DFT results

* anti-CdI2-type Ti2O: WC density of states within about 0.2 eV of the Fermi level 0.354 states/eV per atom, mean Fermi velocity 3.851 10⁵ m/s
* W2SSe2Te in P3m1, +0.8% biaxial strain in the (0001) plane: r²SCAN+D3(BJ) calculated smallest direct gap 0.757 eV
* GeSiO4 in Cmmm: PBEsol elastic Debye temperature 903.2 K
* tetragonal CoVGe2 in No. 129: SevenNet-0 (machine-learned potential) (remark: doubtful: it relaxed to a cell whose proportions differ from the given one's by over 8%; without LO-TO splitting) top optical phonon 278 cm-1
* orthorhombic Ga2Co3Ni3 in No. 47: PBEsol net moment 0.6 μB/atom
* monoclinic Tl3K2RbI6 in No. 12: vdW-DF-C09 calculated band gap 3.0 eV
* tetragonal AlNa2BO4 in No. 82: PBEsol bulk modulus 106 GPa
* orthorhombic Al2GaCo in No. 63, -3% biaxial strain parallel to (010): TM calculated band gap 0.0 eV